DFT results

formula  symmetry  system  functional  remark  result  lab value
MgTcF$_6$  R$\bar{3}$, No. 148  5 GPa  MS0  doubtful: the average over energy may be far from the value at the Fermi level itself, and can even change the other way  N(E) within ~0.2 eV of E$_F$ 1.296 states/eV per atom  -
mercury(II) selenide (HgSe)  P3$_2$21, No. 154  -  HSE06  -  calculated E$_{gap}$ 2.0 eV  HgSe (F-43m): band gap = 0.0 eV (zero-gap material)
Au$_2$Ag$_6$Bi  Immm, No. 71  -  PET-OMAD-S (machine-learned potential)  -  Hill shear modulus 24.00 GPa; VRH Young's modulus 66.88 GPa; Poisson's ratio (Hill) 0.393; longitudinal wave velocity of the polycrystalline aggregate 3.270 km/s; transverse elastic wave velocity in the polycrystal 1.371 km/s; Debye temperature from elastic constants 175.9 K  -
Ca4N2HCl  R-3m  -  r²SCAN  -  mean atomic volume 18 Å³ per atom  -
ordered PdTe$_{0.5}$Se$_{0.5}$S  P1, No. 1  P1-ordered, unlike-pair fraction 44%  PET-MAD-S 1.6 (machine-learned potential)  -  bulk modulus B 34 GPa  -
CaAg$_2$S$_2$  P$\bar{3}$m1, No. 164  10 GPa  r²SCAN  -  lowest photon energy hν with α ≥ 10 μm⁻¹ 3.430 eV; optical reflectivity at a wavelength of 589 nm 22.82 %; real part of the complex refractive index at 589 nm 2.812; Im(ñ) at 589 nm 0.208; real part of the complex refractive index at 193 nm 2.059; Im(ñ) at 193 nm 1.649  -
Pb$_3$GeO  Pm$\bar{3}$m, No. 221  -  MACE-MPA-0 (machine-learned potential)  -  lowest zone-center optical phonon frequency (negative if imaginary) -56.20 cm^-1  -
MnV2S2Se2  C2/m  spins parallel  MGGAC  -  N(E) within ~0.4 eV of E$_F$ 0.544 states/eV per atom; near-E$_F$ spin polarization 20.19 %; largest on-site spin moment 3.743 μB  -
Ta$_3$Co$_7$RuAl  P3m1, No. 156  -  PBEsol+DMFT  -  calculated E$_{gap}$ 0.0 eV  -
YSc$_2$As$_3$  I4/mmm, No. 139  -  PBEsol  without LO-TO splitting  top zone-centre optical mode 240 cm^-1  -
LuNiGa$_2$  Cmcm, No. 63  -  HLE17  -  calculated E$_{gap}$ 0.0 eV  -
KMgIrCl6  P312  -  PBEsol  -  bulk modulus B 20 GPa  -
SrSnS2  Amm2  -  HSE06  -  calculated E$_{gap}$ 0.5 eV  -
ZrNb$_2$C$_2$  Immm, No. 71  -  SCAN+rVV10  doubtful: it includes the strain energy of another functional's geometry  formation energy -0.8 eV per atom  -
Al$_3$P$_2$As  C2/m, No. 12  atomic ordering with C2/m symmetry  rVV10  doubtful: it includes the strain energy of another functional's geometry  formation energy -0.2 eV per atom  -
bcc elemental iron  Im$\bar{3}$m, No. 229  collinear up-up-down state  WC  -  net spin moment 0.7 μB/atom  Fe (bcc, Im-3m): saturation moment per atom = 2.2 μB (0 K)
CaInI$_3$  R3m, No. 160  -  r2SCAN+rVV10  -  lattice parameter a 8.549 Å; unit cell dimension c 10.91 Å; mass per unit volume 3.863 g/cc; average nearest-neighbor distance 3.103 Å; d$_{min}$(In–any atom) 3.313 Å  -
InGeP  Cm, No. 8  -  PBEsol  -  mass per unit volume 5.977 g/cc; average nearest-neighbor distance 2.527 Å; lattice parameter a 5.906 Å; unit-cell edge length b 5.332 Å; unit cell dimension c 8.022 Å; conventional-cell β 106.1 degrees  -
SeO$_2$Cl$_2$  Fdd2, No. 43  -  r2SCAN0  -  calculated E$_{gap}$ 5.0 eV  -
Pu$_4$BiAs$_3$  Pm$\bar{3}$m, No. 221  -  PET-OMat-S (machine-learned potential)  -  bulk modulus B 65 GPa  -
MgAl10O16  R3m  +0.8% uniaxial strain along [1-100]  PBEsol  -  calculated E$_{gap}$ 4.5 eV  -
VSn2Pt2S10  P-3m1  -  PBEsol+SOC  -  net spin moment 0.0 μB/atom  -
Fe$_3$Pd$_3$Co$_2$  Pmmm, No. 47  -  SevenNet-0 (machine-learned potential)  doubtful: it relaxed to a cell whose proportions differ from the given one's by over 8%  lowest zone-center optical phonon frequency (negative if imaginary) 47.66 cm^-1  -
Ba$_3$Lu$_2$O$_6$  I4/mmm, No. 139  -  vdW-DF2  doubtful: it includes the strain energy of another functional's geometry  formation energy -3.5 eV per atom  -
Pt$_5$Ru  Cmmm, No. 65  -  PBEsol  -  N(E) within ~0.2 eV of E$_F$ 1.537 states/eV per atom  -
SrCu$_2$S$_2$  P$\bar{3}$m1, No. 164  -  PBEsol  -  mean atomic volume 18 Å³ per atom  -
PrSeCl  P4/nmm, No. 129  -  r²SCAN  -  elastic tensor component C$_{33}$ 133.3 GPa; elastic tensor component C$_{44}$ 16.04 GPa; largest on-site spin moment 1.885 μB; Poisson's ratio (Hill) 0.338; longitudinal wave velocity of the polycrystalline aggregate 4.119 km/s; transverse elastic wave velocity in the polycrystal 2.037 km/s  -
HfPt$_6$Al  Amm2, No. 38  -  OFR2  -  N(E) within ~0.4 eV of E$_F$ 0.468 states/eV per atom  -
CaFeOTe  P21/m  +1% biaxial strain in the (001) plane  r²SCAN  -  largest on-site spin moment 3.417 μB; strain-induced change in total energy 1.432 meV per atom; average of the two in-plane principal stresses (tension taken as positive) 1.229 GPa  -
Zr$_2$CrMnCo$_2$  Cmcm, No. 63  +3% (100) biaxial strain, out-of-plane dimension fixed  PBEsol  doubtful  N(E) within ~0.4 eV of E$_F$ 1.233 states/eV per atom; near-E$_F$ spin polarization -7.69 %; largest on-site spin moment 1.919 μB; strain-induced change in total energy 30.32 meV per atom; average of the two in-plane principal stresses (tension taken as positive) 10.97 GPa  -
C$_3$H$_9$Br$_2$ITe  C2/c, No. 15  -  r²SCAN  -  formation energy -0.2 eV per atom  -
tristrontium aluminate (Sr$_3$Al$_2$O$_6$)  I4/mmm, No. 139  (100) biaxial strain, ε = +1.2%  HSE06  -  calculated direct band gap 3.779 eV  unstrained Sr3Al2O6 (Pa-3): band gap = 6.3 eV